formula, case, theory, remark, result
tetragonal (P42/nmc) HfO2 with Sr on 6.25% of the cation sites and Mo on 6.25% of the cation sites, "stress-free, one quasi-random Hf28Sr2Mo2O64 cell", r²SCAN+rVV10, "the tetragonal cell is distorted, and is tetragonal only on average", mean Born effective charge of Sr 2.61 e; mean Born effective charge of Hf 5.28 e; mean Born effective charge of Mo 5.86 e; mean Born effective charge of O -2.57 e
a-WO3, "reaction W-O + HF → W-F + H-O of one molecule with one W-O bond, at one 1.71 Å bond picked for a low transition state, with the attacked W bonded to 5 O, and the leaving O to 1 W", r²SCAN+rVV10, "this method missed its lab check on reaction energies; a learned potential made the glass; other bonds change too; its cells are open ones, with large voids; the search is unsure in glasses with a metal; the attacked bond doesn't fully break", "free energy of reaction (each gas at 1 bar, 25 °C) -0.93 eV; free energy of reaction (each gas at 1 bar, 400 °C) -0.37 eV; free energy of reaction (each gas at 1 bar, 900 °C) 0.34 eV"
OCH3-functionalized α-cristobalite SiO2(101) (4.9 groups/nm²), "O atom (in OH; bonded to H, and to C of the surface; donating an H bond to O) of reacted atomic O (turned into OH (with H from the slab, on C)), adsorbate coverage of 0.61 per nm²", r²SCAN+rVV10, other products may be lower, bond length O-H 0.98 Å; bond length O-C (to the surface) 1.38 Å; hydrogen-bond length from H to its acceptor (donated to O) 1.80 Å; height above the adsorbate-free surface's top heavy atom 0.7 Å
amorphous In-Ga-O with In:Ga = 2:1, "O atom (bonded to 2 In and 1 Ga at 1.83 to 2.26 Å), quenched structure 7, no defects", LAK on r²SCAN geometries, such values missed their lab check; a learned potential made the glass, quadrupole coupling C_Q of ¹⁷O 3.77 MHz
(-111) HfF4, "reaction Hf* + 4 F* + 3 SiH4(g) → Hf vacancy + HfH3F(g) + 3 SiH3F(g) at a top Hf atom (originally bonded to 6 F), surface unit cell of 1.78 nm²", HSE06-D3(BJ)//r²SCAN+rVV10, r2SCAN+rVV10 missed its lab check on which materials etch, overall reaction energy per atom removed 6.19 eV
amorphous In-Ga-O with In:Ga = 3:1, "O atom (bonded to 1 In and 3 Ga; 3.38 Å from the defect) at an O vacancy (charge 0; the missing O was bonded to 3 In and 1 Ga; nearest metals In at 1.8 Å, In at 2.0 Å, Ga at 2.1 Å, In at 2.7 Å and Ga at 3.7 Å)", r2SCAN, such values missed their lab check; a learned potential made the glass; it may ionize in a larger cell, quadrupole coupling C_Q of ¹⁷O 3.04 MHz; field-gradient asymmetry η 0.28
amorphous Ga-Zn-O with Ga:Zn = 1:2, "O atom (bonded to 1 Ga and 2 Zn; to 1 Ga and 3 Zn without the defect; 3.20 Å from the defect) at interstitial H (charge +1; as a hydroxyl; nearest metals Ga at 2.4 Å, Zn at 2.5 Å, Zn at 2.5 Å, Zn at 2.7 Å and Zn at 2.7 Å)", r2SCAN, such values missed their lab check; a learned potential made the glass; includes a lasting rearrangement of the glass, quadrupole coupling C_Q of ¹⁷O 3.68 MHz; field-gradient asymmetry η 0.81
A-type La2O3, "N_O–Si_La center, charge -1, spin 1/2, on the O site with 4 La at a mean 2.39 Å, about C1 symmetry, nucleus: O with 4 La at 2.32 to 2.42 Å, 4.61 Å from the atom with the most spin", r²SCAN on HSE06 geometries, this charge is never the stable one; the cell is far too small for this state; in a test radical the isotropic part was over 25% off the all-electron value, isotropic ¹⁷O hyperfine coupling a -4.47 MHz; axial ¹⁷O hyperfine coupling b (A∥ = a + 2b) -4.13 MHz